Calculated properties

RPBE on rescaled rev-vdW-DF2 geometries predicts that H outdiffusion at Rh(211) (stepped surface) (least strongly bound atom of the H adlayer (9.9 nm⁻², 7 per cell), from its lowest-energy site within 2.15 Å below the surface to its lowest-energy adsorption site, other adatoms remaining on the surface) (remark: not checked against measurements; the saddle leads to a state with another adatom moved) has an effective barrier for the overall process, ZPE not included of 0.15 eV.
r2SCAN with half a core hole gives an O atom (neighbours Ga at 1.85 Å (which has 4 O), Zn at 2.02 Å (4 O), Zn at 2.03 Å (4 O), Zn at 2.20 Å (4 O); 2.89 Å from the defect) at an O vacancy (charge 0; the missing O was bonded to 2 Ga and 1 Zn; nearest metals Ga at 1.5 Å, Ga at 1.6 Å, Zn at 2.0 Å, Zn at 2.7 Å and Zn at 3.6 Å) in Ga-Zn-O in the amorphous phase (Ga:Zn at. ratio 1:2) (remark: such values missed their lab check; a learned potential made the glass) an O K-edge XANES onset shift (same atom, with defect minus without) of -0.26 eV and a shift in the center of gravity of the O K-edge absorption relative to the same atom without the defect of -0.08 eV.
harmonic transition-state theory on optB88-vdW//rev-vdW-DF2 predicts that the reaction SiH4* → SiH3* + H* on Mo(110) precovered with 2.3 acac per nm² (1.75 nm² cell, acac: acetylacetonate) (remark: the same calculation in rev-vdW-DF2 missed its lab check on clean surfaces' barriers; the layer has a lower arrangement that the search missed; no saddle, as the path falls straight to the products) has a log10 of the reverse rate coefficient in s⁻¹ per surface site at 300 °C, for unit coverages of the reacting species of 10.9 and a log10 of the reactive sticking coefficient at 300 °C, neglecting site blocking by the layer of 0.0.
DFT-HSE06 gives the B_Si-Al_Si complex in Si2N2O (space group Cmc21) (charge +1, spin 3/2, about C1 symmetry, nucleus: Si with 1 O at 1.61 Å and 3 N at 1.69 to 1.78 Å, 1.78 Å from the atom with the most spin) a Voronoi atomic spin population ρ of -0.002 electrons, a net s-electron spin within the atom's projector augmented-wave sphere of -0.003 electrons, a p-projected spin magnetization within the atom's PAW sphere of -0.009 electrons and an integrated d spin density inside the atomic PAW sphere of 0.003 electrons.
DD-PBE0 on HSE06 geometries predicts that the Sc_Hf-S_O complex in baddeleyite-type HfO2 (charge 0, spin 1/2, on the O site with 3 Hf at a mean 2.08 Å, about C1 symmetry, nucleus: Hf with 6 O at 2.04 to 2.21 Å and 1 S at 2.85 Å, 2.85 Å from the atom with the most spin) (remark: this charge is never the stable one) has a Voronoi atomic spin population ρ of 0.026 electrons.
ωB97M-V//r2SCAN+rVV10 gives B2H6 adsorbed on bare GaN(10-10) (coverage 1.01 per nm², reacted: 1 of its B on 1 N, 1 of its H on 1 Ga, rearranged, and in the adsorbate 1 B-H bond opened) (remark: not checked against measurements; other products may be lower) an energy change on reactive adsorption of the gas-phase molecule (negative if exothermic) of -2.16 eV.
ωB97X-D3(BJ) gives the post-reaction complex of the ligand exchange Mo(CH3)2Cl2 + Al(CH3)3 → Mo(CH3)3Cl + Al(CH3)2Cl in the gas phase (S = 1) a scissile Mo–Cl bond distance of 2.67 Å, a Mayer bond order for the molybdenum–chlorine bond that undergoes cleavage in the reaction of 0.39, a scissile Al–C bond distance of 4.11 Å, a Mayer bond order for the aluminum–carbon bond that undergoes cleavage in the reaction of 0.00, a Mo-C internuclear distance for the bond formed in going from reactants to products of 2.07 Å and a Mayer bond order for the molybdenum–carbon bond established in the course of the reaction of 1.15.
DD-r2SCAN predicts that the Vac_Ga-F_O complex in monoclinic Ga2O3 (Ga site with 4 O neighbours at a mean 1.84 Å and O site with 3 Ga neighbours at a mean 1.91 Å, magnetic moment 3 μ_B at q = +1 and 2 μ_B at q = 0, metastable configuration at q = 0) (remark: the spin is unsure; the host also self-traps holes; such barriers missed their lab check, and real ones can be far lower) has an E_b (Marcus), hole capture, q = 0 of 0.04 eV.
RPBE on rescaled r2SCAN geometries gives the point defect P_i in TiSi2 (space group Cmcm) (metastable kick-out configuration, P on an Si site with the Si atom pushed out, 3 Si and 4 Ti neighbours, Si relaxed off-lattice, 0.38 Å from nearest ideal Si site) (remark: not checked against measurements; the lowest interstitial has a host atom off its site, which may take a high barrier to reach) an energy relative to r2SCAN's most stable site (P next to 2 Si and 6 Ti, host Si displaced off the lattice sites), without zero-point energy of 0.04 eV.
DD-r2SCAN gives the point defect F_i in bixbyite In2O3 (total magnetic moment 2 μB for q = +1 and 1 μB for q = 0) (remark: the same atoms are lower as another defect; the host itself traps this carrier about as well) a (1+/0) charge transition level above the VBM of 0.71 eV and a (1+/0) charge transition level below the CBM of 2.81 eV.
rev-vdW-DF2 gives SiH2I adsorbed on Ru/Si-terminated CsCl-type RuSi(110) precovered with 3.1 PF3 per nm² (0.97 nm² cell) a shortest Si–Ru bond length between adsorbate and surface of 2.38 Å, a shortest I–Ru bond length between adsorbate and surface of 2.83 Å, a d_Si–H of the adsorbed species of 1.50 Å and a d_Si–I of the adsorbed species of 2.61 Å.
rev-vdW-DF2 gives AlI on Al-terminated Al3Ta(110) with 17.2 preadsorbed Al atoms per nm² (A = 1.4 nm²) a q_Bader(ads) of -0.21 e, an adsorption-induced work function change of 0.32 eV and a wavenumber of the stiffest harmonic adsorbate mode of 358 cm⁻¹.
r2SCAN ΔSCF on r2SCAN+rVV10 geometries predicts that a C atom (in C4H12NSi; bonded to 2 H, N and C; one of 2 alike) of the adsorbed product of the step O-H* + SiH2(NEt2)2 → O-SiH2(NEt2)* + HNEt2 on α-Al2O3(0001) chlorinated to 5.1 terminal Cl and 5.1 bridging OH per nm² (coverage 0.73 × 10¹⁴ cm⁻²) (remark: its lab check passed, but had no case like this; the product may have lower forms) has a BE(C 1s) relative to E_vac of the surface prior to adsorption (single-line experimental calibration) of 291.77 eV.
PBEsol ΔSCF on r2SCAN+rVV10 geometries predicts that a C atom (in C3H9Si; bonded to 3 H and Si; one of 3 alike) of reacted SiHMe3 (split into C3H10OSi (with OH from the slab, with no bond to the surface) and H (on Si)) on Si0.5Ge0.5(100), with OH on each dimer's Si and H on its Ge, on alternate sides of the row (coverage 0.82 per nm²) (remark: not checked against measurements; one random arrangement of the alloy; other products may be lower) has a core-level C 1s binding-energy shift (relative to C bonded to 3 H and Si in gaseous SiHMe3) of -1.28 eV.
r2SCAN+rVV10 gives Hf0.75Zr0.25O2:Ge (3.12 cat%) in the monoclinic P21/c phase (zero stress, one Hf23Zr8GeO64 special quasirandom structure (SQS)) an effective coordination number of oxygen of 3.4 and a mean bond length at O sites of 2.120 Å.
LAK on r2SCAN geometries predicts that an O atom (bonded to 1 Ga and 2 Zn; to 1 In, 1 Ga and 1 Zn without the defect; 2.83 Å from the defect) at interstitial H (charge -1; as a hydroxyl; nearest metals Zn at 2.3 Å, Zn at 2.4 Å, Ga at 2.6 Å, Zn at 2.8 Å and Ga at 3.1 Å) in amorphous InGaZnO_x (In/Ga/Zn molar ratio 1/2/1) (remark: such values missed their lab check; a learned potential made the glass; metals trap two of the electrons, and in HSE06 such forms are almost never as stable as charge +1) has a C_Q(¹⁷O) of 5.06 MHz.
harmonic transition-state theory on r2SCAN+rVV10//rev-vdW-DF2 gives the reaction O3* → O2* + O* on Ir(111) precovered with 5.8 O per nm² (1.03 nm² cell) (remark: the same calculation in rev-vdW-DF2 missed its lab check on clean surfaces' barriers; any barrier to entering the layer is left out; no saddle was found on the path) a log10 of the reactive sticking coefficient at 300 °C, neglecting site blocking by the layer of 0.0.
PBEsol ΔSCF on r2SCAN+rVV10 geometries gives a C atom (in CH5O3Si; bonded to 3 H and Si) of the adsorbed product of the step O-SiH2Me* + O3 → O-SiHMe(OOOH)* (earlier: SiH3Me binds at O-H and loses H as H2) on α-cristobalite SiO2(101) surface with 4.9 single silanol groups per nm² (coverage 0.61 × 10¹⁴ cm⁻²) (remark: not checked against measurements; the product may have lower forms) a core-level C 1s binding-energy shift (relative to C bonded to 3 H and Si in gaseous SiH3Me) of -0.59 eV.
DFT-r2SCAN predicts that As on Ge's site next to Sb on Ge's site in rutile GeO2 (space group P42/mnm) (in its lowest form at each charge) (remark: the pair may not be bound; its two charges lie on unlike sites or axes; not checked against measurements) has a (2+/0) charge transition level above the VBM of 2.28 eV, a d(E_T − E_V)/dp, +2/0 level of 33 meV/GPa and a shift per unit pressure of the (+2/0) trap depth measured from the conduction band edge, E_C − E_T of 18 meV/GPa.
r2SCAN+rVV10 predicts that P on S's site in free-standing monolayer MoS2 (2H) under 2% biaxial tension (remark: a lower bound, as the guest's own compounds aren't counted; not checked against measurements) has a formation energy of the neutral defect under Mo-rich conditions, with P from black P of 0.54 eV and a formation energy of the neutral defect under S-rich conditions, with P from black P of 1.91 eV.
r2SCAN+rVV10 predicts that a lone palladium adatom at a close-packed Pd(100) step (remark: this method missed its lab check on metal adatoms; the slab's magnetism may be an artefact) has an E_ads(step foot) relative to the gas-phase atom (negative = exothermic) of -4.105 eV.
rev-vdW-DF2 predicts that an ordered monolayer of the alkene C6H12 (C-H* + R-CH=CH2 → C-CH2CH2R*, R = butyl) on diamond(111), with one H on each top C atom (remark: this kind of calculation missed its lab check) has an optimal packing density among 3.65, 4.56 and 5.21 (lowest energy per molecule) of 4.56 molecules/nm².
DD-RSH-CAM predicts that interstitial Ta in B-Nb2O5 (space group C2/c) (remark: a lower state may be missing; spin-orbit coupling matters here, and is left out; less sure for a partly filled d or f shell; a charge may not be stable; the guest may have taken a host atom's site; this method missed its lab check) has a (3+/2+) charge transition level below the CBM of 0.71 eV.
harmonic transition-state theory on rev-vdW-DF2 predicts that the reaction TiCp2(NH)* → TiCp(NH)* + (Cp)* on N/Ti-terminated TiN(100) (remark: this method missed its lab check on barriers) has a log10(k_f/s⁻¹) at 200 °C of 10.2, a log10(k_f/s⁻¹) at 300 °C of 10.8, a log10(k_f/s⁻¹) at 400 °C of 11.2 and a log10 of the reverse rate coefficient in s⁻¹ per surface site at 300 °C, for unit coverages of the reacting species of 11.3.